{"formula": "H6O2ICl", "sg": "R3m", "case": "-3% biaxial strain in the (0001) plane", "xc": "optB88-vdW", "remark": "doubtful: it relaxed to a cell whose proportions differ from the given one's by over 8%", "energy relative to the unstrained cell [meV/atom]": 2.086, "mean in-plane stress, positive in tension [GPa]": -0.774}
{"formula": "hexagonal InGaO3", "case": "+0.75% shear strain between [0001] and [11-20]", "xc": "PET-OMat-S (machine-learned potential)", "energy relative to the unstrained cell [meV/atom]": 0.185, "shear stress [GPa]": 0.655}
{"formula": "ZnZrF6", "sg": "R-3, No. 148", "case": "-1.6% uniaxial strain along [0001]", "xc": "PET-OMAD-S (machine-learned potential)", "energy relative to the unstrained cell [meV/atom]": 0.557, "uniaxial stress, positive in tension [GPa]": -0.697}
{"formula": "wurtzite ZnO", "sg": "P63mc", "case": "-2% biaxial strain in the (10-10) plane", "xc": "PBEsol", "energy relative to the unstrained cell [meV/atom]": 5.317, "mean in-plane stress, positive in tension [GPa]": -3.562}
{"formula": "B3 MgTe", "case": "+2% uniaxial strain along [001], other dimensions held", "xc": "PBEsol", "energy relative to the unstrained cell [meV/atom]": 1.840, "uniaxial stress, positive in tension [GPa]": 0.903}
{"formula": "SrZnOTe", "sg": "P63mc, No. 186", "case": "+1.5% biaxial strain in the (10-10) plane, other dimensions held", "xc": "MACE-MPA-0 (machine-learned potential)", "energy relative to the unstrained cell [meV/atom]": 2.990, "mean in-plane stress, positive in tension [GPa]": 1.270}
{"formula": "Mg5ZnO6", "sg": "P-6m2, No. 187", "case": "+1% biaxial strain in the (11-20) plane", "xc": "PET-OMAD-S (machine-learned potential)", "energy relative to the unstrained cell [meV/atom]": 1.188, "mean in-plane stress, positive in tension [GPa]": 1.709}
{"formula": "shandite-type Ni3In2Se2", "case": "-1.5% biaxial strain in the (11-20) plane", "xc": "PET-OMAD-S (machine-learned potential)", "energy relative to the unstrained cell [meV/atom]": 3.254, "mean in-plane stress, positive in tension [GPa]": -2.170}
{"formula": "MnCo4Ga3", "sg": "R-3m, No. 166", "case": "-1.2% biaxial strain in the (0001) plane", "xc": "SevenNet-0 (machine-learned potential)", "energy relative to the unstrained cell [meV/atom]": 4.077, "mean in-plane stress, positive in tension [GPa]": -4.604}
{"formula": "In2Al2SbAs3", "sg": "P-4m2", "case": "+0.75% uniaxial strain along [001]", "xc": "vdW-DF3-opt2", "energy relative to the unstrained cell [meV/atom]": 0.223, "uniaxial stress, positive in tension [GPa]": 0.383}
{"formula": "Li7TaO6", "sg": "R3", "case": "+2.4% uniaxial strain along [0001], other dimensions held", "xc": "PBEsol", "energy relative to the unstrained cell [meV/atom]": 2.868, "uniaxial stress, positive in tension [GPa]": 4.079}
{"formula": "orthorhombic CdP2", "case": "+2.4% biaxial strain in the (001) plane, other dimensions held", "xc": "PET-OMat-S (machine-learned potential)", "energy relative to the unstrained cell [meV/atom]": 10.26, "mean in-plane stress, positive in tension [GPa]": 2.674}
{"formula": "Si7C", "sg": "Pmm2, No. 25", "case": "+2.4% uniaxial strain along [010]", "xc": "HSE06", "remark": "doubtful: the run may have ended in a false, metastable or unconverged electronic or spin state", "energy relative to the unstrained cell [meV/atom]": 6.560, "uniaxial stress, positive in tension [GPa]": 4.599}
{"formula": "SnSi3", "sg": "P3m1", "case": "-2% uniaxial strain along [0001]", "xc": "r2SCAN", "energy relative to the unstrained cell [meV/atom]": 5.389, "uniaxial stress, positive in tension [GPa]": -3.680}
{"formula": "Sr2Ca2SbBiO", "sg": "I4mm, No. 107", "case": "-2% uniaxial strain along [001]", "xc": "BLYP", "energy relative to the unstrained cell [meV/atom]": 2.355, "uniaxial stress, positive in tension [GPa]": -1.264}
{"formula": "ilmenite-type MgGeO3", "case": "+1% uniaxial strain along [0001]", "xc": "rigid-ion Morse (force field)", "energy relative to the unstrained cell [meV/atom]": 0.839, "uniaxial stress, positive in tension [GPa]": 2.696}
{"formula": "HgP2", "sg": "Pna21, No. 33", "case": "+1.5% uniaxial strain along [001], other dimensions held", "xc": "PBEsol", "energy relative to the unstrained cell [meV/atom]": 1.461, "uniaxial stress, positive in tension [GPa]": 1.377}
{"formula": "Bi3S3O2", "sg": "I4/mmm, No. 139", "case": "+1.6% biaxial strain in the (001) plane", "xc": "r2SCAN+D3(BJ)", "energy relative to the unstrained cell [meV/atom]": 6.467, "mean in-plane stress, positive in tension [GPa]": 3.089}
{"formula": "delafossite AgInO2", "sg": "R-3m", "case": "-1% uniaxial strain along [11-20]", "xc": "WC", "energy relative to the unstrained cell [meV/atom]": 0.572, "uniaxial stress, positive in tension [GPa]": -1.235}
{"formula": "HgScAu2Si2", "sg": "P-6m2, No. 187", "case": "+1.5% biaxial strain in the (0001) plane", "xc": "r2SCAN+SOC", "remark": "doubtful", "energy relative to the unstrained cell [meV/atom]": 4.932}
{"formula": "ordered MgTe0.25Se0.75", "sg": "Pm-3m, No. 221", "case": "+1% biaxial strain in the (111) plane", "xc": "PET-OMat-S (machine-learned potential)", "energy relative to the unstrained cell [meV/atom]": 1.642, "mean in-plane stress, positive in tension [GPa]": 1.148}
{"formula": "K4H2ClBr", "sg": "P2/m, No. 10", "case": "-1.5% biaxial strain in the (001) plane", "xc": "PBEsol", "energy relative to the unstrained cell [meV/atom]": 1.044, "mean in-plane stress, positive in tension [GPa]": -0.410}
{"formula": "chalcopyrite CuAlTe2", "case": "-1.6% biaxial strain in the (001) plane", "xc": "PBEsol+D3", "energy relative to the unstrained cell [meV/atom]": 2.081, "mean in-plane stress, positive in tension [GPa]": -1.146}
{"formula": "ordered Na0.5Li0.5InTe2", "sg": "I-4, No. 82", "case": "+1.5% shear strain between [001] and [100]", "xc": "r2SCAN", "energy relative to the unstrained cell [meV/atom]": 0.327, "shear stress [GPa]": 0.193}
{"formula": "ordered Ga0.25Al0.75As0.25Sb0.75", "sg": "R3m, No. 160", "case": "-1.5% uniaxial strain along [1-100]", "xc": "r2SCAN", "energy relative to the unstrained cell [meV/atom]": 1.801, "uniaxial stress, positive in tension [GPa]": -1.389}
{"formula": "ordered Mg0.2Cd0.8Te", "sg": "R3m, No. 160", "case": "+0.75% uniaxial strain along [1-100]", "xc": "r2SCAN+rVV10", "energy relative to the unstrained cell [meV/atom]": 0.233, "uniaxial stress, positive in tension [GPa]": 0.291}
{"formula": "RhAl3S6", "sg": "R-3", "case": "+1.6% uniaxial strain along [0001]", "xc": "r2SCAN", "energy relative to the unstrained cell [meV/atom]": 1.581, "uniaxial stress, positive in tension [GPa]": 1.833}
{"formula": "ordered AlP0.25As0.5Sb0.25", "sg": "R3m, No. 160", "case": "+2% uniaxial strain along [0001]", "xc": "LDA", "energy relative to the unstrained cell [meV/atom]": 3.676, "uniaxial stress, positive in tension [GPa]": 2.519}
{"formula": "Te", "sg": "P3121, No. 152", "case": "+4.5% shear strain between [0001] and [1-100]", "xc": "optB88-vdW", "energy relative to the unstrained cell [meV/atom]": 8.013, "shear stress [GPa]": 1.685}
{"formula": "wurtzite ZnTe", "sg": "P63mc", "case": "-1.2% biaxial strain in the (10-10) plane", "xc": "Stillinger-Weber (force field)", "energy relative to the unstrained cell [meV/atom]": 2.131, "mean in-plane stress, positive in tension [GPa]": -1.008}
{"formula": "NiPtAg2O4", "sg": "P2/m, No. 10", "case": "+1.5% uniaxial strain along [010]", "xc": "PBEsol", "energy relative to the unstrained cell [meV/atom]": 1.701, "uniaxial stress, positive in tension [GPa]": 2.831}
{"formula": "YScAlN3", "sg": "P3m1, No. 156", "case": "+1.6% uniaxial strain along [1-100]", "xc": "PET-OMAD-S (machine-learned potential)", "energy relative to the unstrained cell [meV/atom]": 2.359, "uniaxial stress, positive in tension [GPa]": 4.113}